DFT results

Compound	Space group	Functional	r2SCAN band gap without spin-orbit coupling [eV]
Cl2 Hg3 O1	P-1	r²SCAN	2.30
Br6 Cs1 Hg1 Tl1	P312	r²SCAN	1.90
Cd3SnS2F6	C2/m	r²SCAN	2.31
C6H16Cl2GeP2	C2/c	r²SCAN	4.03
C6H2O2Br4	P21/c	r²SCAN	2.82
Fr2CuAsBr6	Fm-3m	r²SCAN	0.34
C17H16N2	I41	r²SCAN	3.42
C15H18Cl2O	C2	r²SCAN	4.28
alpha-AgI3O8	-	r²SCAN	2.62
CsNb4Cl11	Pmma	r²SCAN	0.65
AgPH2Se2	C2/m	r²SCAN	1.55
Li4 O6 Ti1 Zr1	C2	r²SCAN	3.85
Br2 I2 Mg1 Na2	Cmmm	r²SCAN	4.38
Mg1 P1 S4 Tl1	P21/m	r²SCAN	2.21
Ba3 P4 Sn2	P21/c	r²SCAN	1.00
cesium hexachlorobismuthate(III)	C2/c	r²SCAN	4.15